Ga6AlAs7 (R3), neutral As vacancy (site 1 of 3), 42-atom cell, from the pure elements by DFT (PBEsol) (remark: doubtful) -> formation energy 3.27 eV
MoCoPt14 (P4/mmm), neutral Pt vacancy (site 3 of 5), 32-atom cell, from the pure elements by r2SCAN+rVV10 (remark: doubtful: it includes the strain energy of another functional's geometry) -> formation energy 1.99 eV
NbW2SnS8 (P3m1), neutral S vacancy (site 1 of 8), 36-atom cell, from the pure elements by r2SCAN+rVV10 -> formation energy 4.05 eV
Pd5Se8 (I-4m2), neutral Pd vacancy (6-fold site), 26-atom cell, Pd-rich by LAK (remark: doubtful: it includes the strain energy of another functional's geometry) -> formation energy 1.99 eV
La2ZnGe (Fm-3m), neutral La vacancy defect (VLa), relative to the pure elements, supercell of 32 atoms by DFT (PBEsol) -> formation energy 1.83 eV
Ba2Ti2O5 (P4/mmm), neutral He in an interstitial position (He(i)), relative to the pure elements, supercell of 36 atoms by HSE06 hybrid DFT (remark: doubtful: it includes the strain energy of another functional's geometry) -> formation energy 1.18 eV
MgCdSTe (Pmm2), neutral Cd vacancy, 32-atom cell, from the pure elements by vdW-DF2 -> formation energy 2.31 eV
Cd2SeTe (Pmm2), neutral Cd vacancy defect (VCd) (site 3 of 6), relative to the pure elements, supercell of 24 atoms by DFT (PBEsol) (remark: doubtful: the cell, or its vacuum, may be too small for this result) -> formation energy 2.35 eV
AgNO3 (R-3c), neutral O vacancy, 30-atom cell, from the pure elements by r2SCAN meta-GGA -> formation energy 1.17 eV
Y3Rh8Ga (Cm), neutral Rh vacancy (site 1 of 4), 36-atom cell, from the pure elements by PET-OMAD-S (machine-learned potential) -> formation energy 1.44 eV
Ir5Ge7 (I4mm), neutral Ge vacancy defect (VGe) (site 2 of 3), 36-atom supercell, Ge-rich conditions by DFT (PBEsol) -> formation energy 2.35 eV
Zr4GaSnN2 (P-6m2), neutral Ga-on-Zr antisite (GaZr) (site 1 of 2), relative to the pure elements, supercell of 32 atoms by optB88-vdW (remark: doubtful: it includes the strain energy of another functional's geometry) -> formation energy 3.45 eV
Sr3Rh8B6 (Fmmm), neutral Rh vacancy defect (VRh) (site 3 of 3), relative to the pure elements, supercell of 34 atoms by HSE06 hybrid DFT (remark: doubtful: it includes the strain energy of another functional's geometry) -> formation energy 3.30 eV
RaCd2P2 (I4/mmm), neutral P vacancy defect (VP), relative to the pure elements, supercell of 25 atoms by r2SCAN meta-GGA -> formation energy 1.94 eV
YRhPt (Imma), neutral Y-on-Pt antisite (YPt), relative to the pure elements, supercell of 36 atoms by PET-OMat-S (machine-learned potential) -> formation energy 1.88 eV
Ba2HgS3 (Pnma), neutral S vacancy defect (VS) (site 3 of 3), relative to the pure elements, supercell of 48 atoms by vdW-DF-C09 (remark: doubtful: it includes the strain energy of another functional's geometry) -> formation energy 2.58 eV
V3Co5 (Cmmm), neutral Co vacancy (site 1 of 3), 32-atom cell, V-rich by r2SCAN meta-GGA (remark: doubtful: it includes the strain energy of another functional's geometry) -> formation energy 1.60 eV
Ti5Co6Cu (C2/m), neutral Ti vacancy defect (VTi) (site 1 of 3), relative to the pure elements, supercell of 24 atoms by r2SCAN meta-GGA -> formation energy 2.58 eV
ScPtNiSn (F-43m), neutral Sn-on-Pt antisite (SnPt), relative to the pure elements, supercell of 32 atoms by HSE06 hybrid DFT (remark: doubtful: it includes the strain energy of another functional's geometry) -> formation energy 3.06 eV
NbSi4C5 (I-4m2), neutral Si-on-Nb antisite (SiNb), relative to the pure elements, supercell of 50 atoms by PET-OMAD-S (machine-learned potential) (remark: doubtful: the cells may differ in a second way, such as a distortion that only some of them made, so their differences needn't come from the stated change) -> formation energy -0.89 eV
Mg3Pt3In2 (P63/mcm), neutral B in an interstitial position (B(i)), relative to the pure elements, supercell of 32 atoms by DFT (PBEsol) -> formation energy 0.74 eV
TiNbCo5Al (P4/mmm), neutral Nb-on-Ti antisite (NbTi), relative to the pure elements, supercell of 32 atoms by DFT (PBEsol) -> formation energy 1.04 eV
Cd7Se5Te2 (I-4m2), neutral Se vacancy defect (VSe) (site 3 of 3), relative to the pure elements, supercell of 28 atoms by MACE-MPA-0 (machine-learned potential) -> formation energy 2.20 eV
LaFe3Ge2 (P63/mmc), neutral O interstitial, 36-atom cell, from the pure elements by r2SCAN meta-GGA (remark: doubtful: the cell's symmetry or starting geometry may have kept it from a lower structure) -> formation energy -3.49 eV
ZrVTe4, neutral Te vacancy defect (Va(Te)) (next to 1 V and 2 Zr) in a sheet, relative to the pure elements, supercell of 36 atoms by r2SCAN meta-GGA -> formation energy 1.54 eV
TaNiGa (F-43m), neutral Ni vacancy defect (VNi), relative to the pure elements, supercell of 24 atoms by r2SCAN meta-GGA -> formation energy 2.92 eV
LaAuGa5 (P4/mmm), neutral Au vacancy defect (VAu), relative to the pure elements, supercell of 28 atoms by mBEEF (remark: doubtful: it includes the strain energy of another functional's geometry) -> formation energy 2.06 eV
La2NbO5 (I4/m), neutral La-on-Nb antisite (LaNb), relative to the pure elements, supercell of 32 atoms by SevenNet-l3i5 (machine-learned potential) -> formation energy -0.27 eV
Zr2TiN (Immm), neutral interstitial Ti (Ti(i)), relative to the pure elements, supercell of 36 atoms by HSE06 hybrid DFT (remark: doubtful: it includes the strain energy of another functional's geometry) -> formation energy 4.38 eV
HfTi3C2Si2 (Pm), neutral C vacancy (next to 1 Hf and 5 Ti), 32-atom cell, from the pure elements by DFT (PBEsol) -> formation energy 2.63 eV
MnAu14Ge (Amm2), neutral Mn-on-Au antisite (MnAu) (site 6 of 7), relative to the pure elements, supercell of 32 atoms by HSE06 hybrid DFT (remark: doubtful: it includes the strain energy of another functional's geometry) -> formation energy -1.10 eV
MoPt6Ni5 (Cmmm), neutral Pt-on-Ni antisite (PtNi) (site 3 of 3), relative to the pure elements, supercell of 36 atoms by PET-OMat-S (machine-learned potential) -> formation energy 0.14 eV